Simulation summary

crystal	symmetry	case	method	remark	result
low-density a-InGaZnO4 (ρ = 5.53 g/cm³)	-	In atom (with a share of the trapped electrons; neighbours O at 2.20, 2.24, 2.26 and 2.34 Å; nearest metal Zn at 2.70 Å; 3.88 Å from the defect) at interstitial H (charge -1; as a hydroxyl; nearest metals In at 2.5 Å, In at 2.7 Å, Ga at 2.9 Å, In at 3.0 Å and Ga at 3.0 Å)	DFT (r2SCAN)	a learned potential made the glass; it may ionize in a larger cell; metals trap two of the electrons, and in HSE06 such forms are almost never as stable as charge +1	number of s electrons gained within the atom's sphere on introducing the defect 0.18
quartz (SiO2)	P3221, trigonal	Mg_Si-N_O associate, charge +1, spin 1, about C1 symmetry, nucleus: Si with 3 O at 1.59 to 1.60 Å and 1 N at 1.93 Å, 1.93 Å from the atom with the most spin	hybrid DFT (HSE06)	the isotropic part lacks core polarization	weakest principal silicon-29 hyperfine coupling -15.8 MHz; median-magnitude eigenvalue of A(²⁹Si) -17.2 MHz; largest-magnitude principal component of A(²⁹Si) -24.8 MHz